DFT results

Compound  Symmetry  Functional  Formation energy from the elements [eV per atom]
TlCuZn14S16  I-42m, #121  r²SCANh  -0.92
GeSi3  Pmma, #51  r²SCAN+rVV10  0.01